DFT results

Task: estimate the r2SCAN result for InAs(110) contacted by Pt.
Answer: interfacial energy -0.273 J m-2